Calculated properties

DFT (r2SCAN) predicts that Na3Ag5F8 (R-3m) has an E(VB) − E(VB−1) of 0.00 eV.